Calculated properties

1. amorphous Al<sub>2</sub>O<sub>3</sub> film surface with an areal OH density of 7.2/nm², MoCl5 adsorbed on a full inhibitor layer of FC6H4NH2 (bound by FC6H4NH2 + OH* → C6H5NF* + H2O; 3.6 per nm²), less one molecule per cell,, 1.11 nm² surface unit cell: transition-state theory on HSE06-D3(BJ)//r2SCAN+rVV10 (remark: not checked against measurements; one patch of a glass that a learned potential made; the slab has a lower form; with estimated vibrations) k<sub>B</sub> T² d ln k<sub>des</sub>/dT for molecular desorption at 400 °C 1.66 eV, log10 k<sub>des</sub> (k<sub>des</sub> in s⁻¹) for desorption of the intact molecule at 250 °C 3.1, log10 k<sub>des</sub> (k<sub>des</sub> in s⁻¹) for desorption of the intact molecule at 400 °C 6.7, log10 k<sub>des</sub> (k<sub>des</sub> in s⁻¹) for desorption of the intact molecule at 550 °C 8.9